DFT results

We ran r2SCAN meta-GGA on an O atom (bonded to 2 In and 1 Ga; 3.35 Å from the defect) at interstitial H (charge +1; as a hydroxyl; nearest metals Ga at 2.3 Å, Zn at 2.4 Å, Zn at 2.5 Å, Ga at 2.6 Å and Zn at 3.2 Å) in amorphous InGaZnO₄ generated with a cooling rate of 3 K/ps (remark: such values missed their lab check; a learned potential made the glass) and found that its quadrupole coupling C_Q of ¹⁷O is 5.71 MHz and its field-gradient asymmetry η is 0.25.